[MS1] Hf2TaS4Te2 (P3m1), Sb substituting for Te (next to 3 Ta), 1 in 8: DOS within ~0.4 eV of E_F = 0.336 states/eV per atom
[SCAN] PdIrY2C (P4/mmm, No. 123), Lu dopant on an Y site, substitution level 1/12: DOS within ~0.4 eV of E_F = 0.389 states/eV per atom
[MGGAC] VMoMn4 (F-43m), neutral V vacancy, 24-atom cell: DOS within ~0.4 eV of E_F = 1.255 states/eV per atom
[r2SCAN meta-GGA] PtRh2Zr5 (Fmmm, No. 69): DOS within ~0.4 eV of E_F = 1.067 states/eV per atom
[GGA-PBEsol] Sn2Zn (Fm-3m, No. 225) (remark: doubtful): DOS within ~0.4 eV of E_F = 0.327 states/eV per atom
[HSE12] Cu3Ag3RuCo (P2/m, No. 10): DOS within ~0.4 eV of E_F = 0.278 states/eV per atom, spin polarisation of the electronic states near the Fermi level = -5.93 %, maximum atom-resolved spin moment = 2.308 μ_B
[r2SCAN meta-GGA] In3Pd13 (Amm2, No. 38), neutral vacant Pd site (site 4 of 7), cell size N_atoms = 32: DOS within ~0.4 eV of E_F = 0.749 states/eV per atom
[HSE06 hybrid DFT] Al2CuAu6 (Fmmm, No. 69), Pb dopant on an Al site, substitution level 1/6: DOS within ~0.4 eV of E_F = 0.259 states/eV per atom
[GGA-PBEsol] Ga2Pd4HfSc (P-6m2, No. 187), W dopant on a Hf site, substitution level 1/4: DOS within ~0.4 eV of E_F = 0.544 states/eV per atom
[r2SCAN meta-GGA] Cr3Mo2Ta3N4 (P4mm, No. 99): DOS within ~0.4 eV of E_F = 0.309 states/eV per atom, spin polarisation of the electronic states near the Fermi level = 5.58 %, maximum atom-resolved spin moment = 2.363 μ_B
[HSE06 hybrid DFT] PdCu4In (F-43m), Mg substituting for In, 1 in 4: DOS within ~0.4 eV of E_F = 0.264 states/eV per atom
[r2SCAN+rVV10] Ni2PtCo (P4/mmm, No. 123), neutral vacant Pt site, cell size N_atoms = 32: DOS within ~0.4 eV of E_F = 0.961 states/eV per atom, spin polarisation of the electronic states near the Fermi level = -71.96 %, net magnetic moment of the simulation cell (spin only) = 32.42 μ_B, maximum atom-resolved spin moment = 2.183 μ_B
[GGA-PBEsol] NiCo2Ir (P4/mmm, No. 123), Mn dopant on a Co site, x_Mn = 6.25%: DOS within ~0.4 eV of E_F = 1.362 states/eV per atom, spin polarisation of the electronic states near the Fermi level = -12.97 %, net magnetic moment of the simulation cell (spin only) = 31.81 μ_B, maximum atom-resolved spin moment = 2.049 μ_B
[r2SCAN meta-GGA] Ti2CaO4 (Cmcm, No. 63), Pt dopant on a Ca site, substitution level 1/6: DOS within ~0.4 eV of E_F = 0.378 states/eV per atom
[HSE06 hybrid DFT] L12 Cu3Au, Sc dopant on a Cu site, substitution level 1/24: DOS within ~0.4 eV of E_F = 0.252 states/eV per atom
[HSE06 hybrid DFT] Hf4Nb2C3N3 (P2/m): DOS within ~0.4 eV of E_F = 0.228 states/eV per atom
[HISS] Au2NiSc3 (P-3m1, No. 164), Pt dopant on an Au site (site 3 of 3), x_Pt = 8.33%: DOS within ~0.4 eV of E_F = 0.488 states/eV per atom
[GGA-PBEsol] CrW3Ta2N6 (C2/m, No. 12): DOS within ~0.4 eV of E_F = 0.417 states/eV per atom
[GGA-PBEsol] Tl2AgPdCl6 (Fm-3m, No. 225), Zn dopant on a Tl site, substitution level 1/8 (remark: doubtful): DOS within ~0.4 eV of E_F = 0.301 states/eV per atom
[HSE06 hybrid DFT] hexagonal Ti5Si3: DOS within ~0.4 eV of E_F = 0.396 states/eV per atom
[GGA-PBEsol] Ni5Pt5Co2 (C2/m, No. 12), Ga dopant on a Pt site (next to 8 Ni and 4 Pt), substitution level 1/15: DOS within ~0.4 eV of E_F = 1.260 states/eV per atom, spin polarisation of the electronic states near the Fermi level = -38.71 %, net magnetic moment of the simulation cell (spin only) = 23.95 μ_B, maximum atom-resolved spin moment = 1.895 μ_B
[HSE06 hybrid DFT] ZrCu2As2 (P-3m1, No. 164): DOS within ~0.4 eV of E_F = 0.123 states/eV per atom
[r2SCAN meta-GGA] FeY8Sb3Se4 (R-3m, No. 166): DOS within ~0.4 eV of E_F = 0.488 states/eV per atom
[r2SCAN meta-GGA] Zn3NbZr4 (P4/mmm, No. 123), Cr dopant on a Nb site, substitution level 1/4: DOS within ~0.4 eV of E_F = 0.810 states/eV per atom
[HISS] Ti6Ga2N (P4/mmm), neutral N vacancy, 36-atom cell: DOS within ~0.4 eV of E_F = 0.669 states/eV per atom
[HSE06 hybrid DFT] AgPtF6 (P-31c, No. 163), neutral vacant Pt site, cell size N_atoms = 48: DOS within ~0.4 eV of E_F = 0.327 states/eV per atom
[vdW-DF2] Ca3LaGe2 (Pmc21): DOS within ~0.4 eV of E_F = 0.789 states/eV per atom
[r2SCAN+SOC] TlAuSb (Pna21, No. 33), Ag dopant on a Tl site (site 2 of 2), substitution level 1/8: DOS within ~0.4 eV of E_F = 0.311 states/eV per atom
[GGA-PBEsol] WTa2B6 (R-3m, No. 166): DOS within ~0.4 eV of E_F = 0.360 states/eV per atom, G_VRH = 184.2 GPa, E_VRH = 463.1 GPa, largest normal-mode wavenumber at the simulation cell's Brillouin-zone center = 849.9 1/cm, ΔH_mix relative to TaB2 (P6/mmm) and WB2 (P6/mmm) = 2.251 meV atom⁻¹, Poisson's ratio (Hill) = 0.257
[r2SCAN meta-GGA] Pt4CuAg (I-4m2) (remark: doubtful): DOS within ~0.4 eV of E_F = 0.353 states/eV per atom
[optB88-vdW] YbRu2P2 (I4/mmm), neutral Ru-on-Yb antisite, 25-atom cell: DOS within ~0.4 eV of E_F = 0.409 states/eV per atom
[HSE06 hybrid DFT] C40 TiSi2 (P6222, No. 180): DOS within ~0.4 eV of E_F = 0.310 states/eV per atom